First-principles data

Calculations on molybdenum incorporated on the aluminum sublattice in alpha-aluminum oxide (charge +2, spin 1/2, about C1 symmetry, nucleus: Mo with 6 O at 1.81 to 2.02 Å, part of the defect and with the most spin) with PBEsol on HSE06 geometries (remark: transition-metal guests' couplings missed their lab check; the orbital term is left out, and may be large) yield an isotropic ⁹⁵Mo hyperfine coupling a of 63.8 MHz and an anisotropic ⁹⁵Mo hyperfine constant b (A∥ = a + 2b) of 34.5 MHz.